Simulation summary

With rev-vdW-DF2, we obtain for the band of the bend of OH bonded to two Hf (the highest in wavenumber of 6 such; one mode per cell) at the reacting site after the step O-H* + TaCl5 → O-TaCl4* + HCl on hydroxylated ($\bar{1}$11) face of monoclinic-phase HfO$_{2}$ with singly coordinated OH at 2.3 nm⁻² and bridging OH at 2.3 nm⁻² (computational cell 1.3 nm² in area) (remark: such values missed their lab check in r2SCAN+rVV10; the product may have lower forms) a harmonic normal-mode frequency of 1079 cm⁻¹. With rev-vdW-DF2//r²SCAN+rVV10, we obtain for the etch step (*Si)3SiBr + Cl(g) → Si-Cl-Si, with the radical bridging the two atoms whose bond has parted (Cl• breaking the Si-Si back bond) on Si(111):Br with one Br per top Si (periodic surface cell, 1.15 nm² in area) (remark: not checked against measurements; the gas has taken charge in one state, which semilocal DFT tends to put too low; without the halogen atom's spin-orbit coupling) an adsorption energy before reaction (negative if bound) of -0.66 eV. With HSE06-D3(BJ)//r²SCAN+rVV10, we obtain for the etch step (*N)SiF3 + HF(g) → *NH + SiF4(g) (HF breaking the last Si-N back bond, with a neighbouring group of the surface as the proton's relay; once the site has reacted with 2 HF) on a-Si$_{3}$N$_{4}$ surface at coverages of 4.3 nm⁻² for NH$_{2}$ and 4.3 nm⁻² for NH (reacting Si initially has nearest neighbors F at 1.57, 1.58 and 1.59 Å and N at 1.68 Å and loses its bond to the one at 1.68 Å, 1.16 nm² cell) (remark: not checked against measurements; its edge-sharing tetrahedra may be unusually reactive; one patch of a glass that a learned potential made; one site of one small amorphous model; the reference surface relaxed to a lower form; the surface is metastable, as it has a lower form) a ΔE$_{rxn}$ with reactants and products at infinite separation of -0.59 eV, a reaction energy from separated reactants to adsorbed products of -1.00 eV and a desorption energy E$_{des}$ of the volatile product of 0.40 eV. With RPBE, we obtain for a single In atom adsorbed at an A-type, square-microfaceted step of Ru(0001) (remark: the same calculation in r2SCAN+rVV10 missed its lab check on barriers) an upper-terrace diffusion barrier (hopping) of 0.065 eV, a diffusion barrier for hopping along the lower step edge of 0.327 eV, a downhill hopping barrier across the step, from the upper edge of 0.103 eV and an Ehrlich-Schwoebel (ES) barrier, hopping mechanism, as descent saddle minus terrace saddle of 0.209 eV. Calculations on a surface O atom (bonded to H and Si; donating an H bond to S; 1.3 Å below the adsorbate-free surface's top heavy atom) beside reacted EtSH (split into C3H8S (with CH3 from the slab, with no bond to the surface) and H (on O)) on α-cristobalite SiO2(101) with 4.9 OCH3 per nm² (coverage 0.61 per nm²) with r²SCAN+rVV10 (remark: other products may be lower) yield an O–H bond length of 0.98 angstrom, an O–Si bond length of 1.61 angstrom and a hydrogen-bond distance from the donated H to the S acceptor of 2.12 angstrom. Calculations on Ge(111):H, one H on each top Ge atom, after substituting Br for 7.2 H per nm² (periodic surface cell, 1.25 nm² in area) with HSE06//r²SCAN+rVV10 (remark: r2SCAN+rVV10 missed its lab check on level shifts) yield a VBM of the upper half of the slab vs. vacuum of -5.92 eV and a lowest unoccupied state in the upper half of the slab, referenced to the vacuum level of -4.86 eV. With r²SCAN+rVV10 on rescaled r²SCAN geometries, we obtain for Ar bound to the Zr vacancy in orthorhombic ZrSi$_{2}$ (zirconium disilicide) in Cmcm (remark: not checked against measurements) a log10 of the vacancy concentration per host atom required to trap 50% of the Ar at 100 °C of -46.4, a log10 of the vacancy concentration per host atom required to trap 50% of the Ar at 400 °C of -25.6 and a log10 of the vacancy concentration per host atom required to trap 50% of the Ar at 800 °C of -15.9. Calculations on the (320) surface of WSi$_{2}$ (tungsten silicide) (C11b structure, unreconstructed, vicinal to (110)) with DFT-PBEsol (remark: not checked against measurements) yield a vacuum work function of 4.54 eV. With HSE06 at r²SCAN's lattice, we obtain for the (B$_\text{Si}$ + Si$_\text{Hf}$) complex in tetragonal HfSiO$_{4}$ (hafnium(IV) silicate) in I4$_{1}$/amd (charge -1, Cs symmetry, local vibrational mode: the highest of 3, mostly of atoms other than the defect's B, in a phonon gap) (remark: its lab check passed, but had no case like this) a harmonic vibrational frequency (96-site supercell, single k-point) of 865 cm⁻¹. Calculations on an O atom (bonded to 2 In and 1 Ga; 3.75 Å from the defect) at interstitial H (charge -1; as H on metal; nearest metals In at 2.0 Å, In at 2.1 Å, In at 2.1 Å, In at 2.4 Å and In at 4.0 Å) in In-Ga-O in the amorphous phase (In:Ga at. ratio 3:1) with DFT (r2SCAN) (remark: such values missed their lab check; a learned potential made the glass; usually not the lowest form at this charge) yield an oxygen-17 quadrupolar coupling C_Q of 5.36 MHz and a quadrupolar asymmetry of 0.41. Calculations on Os on C's site in TaC in Fm-3m (rich limits set by the pure elements or spontaneous vacancies, ignoring other compounds) with optB86b-vdW on r²SCAN geometries (remark: not checked against measurements) yield a dissolution energy of Os from bulk Os (Ta-rich) of 6.10 eV and a dissolution energy of Os from bulk Os (C-rich) of 6.69 eV. Calculations on AlI$_{3}$ on Al/Ni-terminated NiAl(110) with 7.5 preadsorbed Cl atoms/nm² (slab area 0.94 × 10⁻¹⁴ cm² per cell) with rev-vdW-DF2 (remark: this method missed its lab check on clean surfaces; it may split as it lands; it binds differently on the clean surface) yield a shift in adsorption energy vs. the clean surface (positive if weaker) of 0.86 eV. Calculations on an O atom (bonded to 2 In and 1 Ga; 3.94 Å from the defect) at an O vacancy holding two H (charge 0; as two H on metals; the missing O was bonded to 1 In, 1 Ga and 1 Zn; nearest metals Zn at 2.1 Å, Ga at 2.2 Å, In at 2.6 Å, Ga at 2.8 Å and Zn at 3.1 Å) in amorphous In-Ga-Zn oxide (In:Ga:Zn = 1:4:1) with DFT (r2SCAN) (remark: not checked against measurements; a learned potential made the glass; with the core hole its sign may differ) yield an initial-state chemical shift of the O 1s binding energy from its mean in the defect-free film of 0.08 eV and an initial-state ΔBE(O 1s) vs. the same atom without the defect of 0.17 eV. With ωB97X-D3(BJ), we obtain for the product complex of the gas-phase silylation WOF4 + Si2Cl6 → WO(SiCl3)F3 + SiCl3F (singlet) a d(Si–F) for the bond formed by the reaction of 1.61 angstrom and a Mayer bond order of the new Si–F bond made by the reaction of 0.99. With DFT (r2SCAN), we obtain for interstitially incorporated P in amorphous Ni$_{60}$Nb$_{40}$ (starting positions at the largest voids, after relaxation, mean over sites) (remark: not checked against measurements; a learned potential made the glass) a solution energy relative to bulk P of -1.75 eV and an E$_{sol}$ at the TS of the minimum-barrier hop (vs. bulk P) of -0.65 eV. Calculations on the gas-phase silylation MoHCp(CO)3 + SiH4 → MoH(SiH3)(CO)3 + CpH with transition-state theory with Eckart tunneling on PW6B95-D3(BJ)//ωB97X-D3(BJ) (remark: not checked against measurements; a lower saddle may exist) yield a log10 of the bimolecular rate constant in cm³/(molecule·s) at 100 °C (high-pressure limit) of -42.4, a log10 of the bimolecular rate constant in cm³/(molecule·s) at 200 °C (high-pressure limit) of -36.2, a log10 of the bimolecular rate constant in cm³/(molecule·s) at 300 °C (high-pressure limit) of -32.1 and a log10 of the bimolecular rate constant in cm³/(molecule·s) at 400 °C (high-pressure limit) of -29.1.